Calculated properties

La₃NiFeS₇ [P6₃, No. 173] was studied in r²SCAN, where its stiffness coefficient c11 equals 107 GPa, its stiffness coefficient c12 equals 36.1 GPa, its stiffness coefficient c13 equals 47.6 GPa, its stiffness coefficient c33 equals 52.0 GPa and its stiffness coefficient c44 equals 31.9 GPa.
Within r²SCAN, HoNiP [P6₃/mmc, No. 194] is found to have an absorptive part of the interband relative permittivity at 0.5 eV of 23, an absorptive part of the interband relative permittivity at 0.75 eV of 18, an absorptive part of the interband relative permittivity at 1 eV of 16, an absorptive part of the interband relative permittivity at 1.25 eV of 15, an absorptive part of the interband relative permittivity at 1.5 eV of 14 and an absorptive part of the interband relative permittivity at 2 eV of 13.
Within r²SCAN, ScZrNi₂Al₄ [Amm2, No. 38] is found to have a number of 3p electrons per aluminum atom in filled states of 2.4 and a DOS-weighted average of E − E_F over occupied Al 3p states of -3.19 eV.
Within r²SCAN, Zr4Sb2AsP [P-3m1] is found to have a N(E_F) of 0.27 per eV per atom.